Calculated properties

We ran hybrid DFT (HSE06) on an O vacancy with added S near the interface of amorphous Al2O3 on bixbyite In2O3(001) (0.1 Å into the amorphous Al2O3 from interface 1) (remark: one site in one model; shallow levels aren't counted) and found that its stable charge with the Fermi level at the VBM of bixbyite In2O3 is 2 e and its stable charge with the Fermi level at the CBM of bixbyite In2O3 is 0.00 e.